First-principles data

a Si vacancy with added H near the interface of amorphous SiO2 on amorphous InGaZnO4, 1.8 Å into the amorphous SiO2 from interface 1 / HSE06 (remark: one site in one model; a metastable level; the passivant doesn't stay bonded at the defect; the defect moves or rebonds away from this site; includes a wider rearrangement of the stack; an unsure charge correction; this method missed its lab check) / defect level (-2/-3) above E<sub>V</sub> of a-InGaZnO<sub>4</sub>: 1.06 eV
TiTaN<sub>2</sub> (space group I4<sub>1</sub>/amd), Rh diffusing by the vacancy mechanism, alloy with ordered site occupancy, diffusing atom at a N lattice site, forming a pair with a missing N atom / RPBE on r²SCAN geometries (remark: the same calculation in r2SCAN missed its lab check) / activation energy of diffusion at a fixed vacancy concentration: 1.95 eV
gas-phase reaction W(CH<sub>3</sub>)<sub>5</sub>F + HF → W(CH<sub>3</sub>)<sub>4</sub>F<sub>2</sub> + CH<sub>4</sub> / PBE0-D3(BJ)//ωB97X-D3(BJ) (remark: the same calculation in ωB97M-V missed its lab check on activation energies) / ΔH‡ (298 K, singlet path, vs. separated reactants): 15.6 kJ mol⁻¹
RuO<sub>2</sub> (ruthenium oxide) (space group P4<sub>2</sub>/mnm), rutile structure, shear on the (010) plane in the [001] direction, remaining stresses relaxed to zero / r2SCAN (remark: run without spin, though a magnetic state lies lower at the highest stress; past the first instability in r2SCAN) / Ru-O bond length (most elongated bond of this type) under a shear strain of 26.2%: 2.083 angstrom / Ru-O bond length (most elongated bond of this type) under a shear strain of 27.1%: 2.090 angstrom